DFT results

Q: What does PBE+D3(BJ) give for neutral vanadium on the W site in Se4 V1 W1 (P-6m2, no. 187) (calculated in a cell of 24 atoms)?
A: The average displacement of first-nearest-neighbor atoms away from the defect site is -0.049 angstrom and the maximum atomic displacement in the host lattice is 0.049 angstrom.

Task: estimate the PBE+D3(BJ) result for MoWS4 (C2/m).
Answer: volume 17.4 Å³ per atom

Task: estimate the rev-vdW-DF2 result for a freestanding sheet of S4 Sn1 Zr1 (P2/m, no. 10) (1 monolayer).
Answer: electron affinity 6.55 eV

Q: What does r2SCAN give for the (10-10) 2H-carborundum surface (H-passivated thin film, t = 5.4 Å)?
A: The ionization potential is 5.25 eV.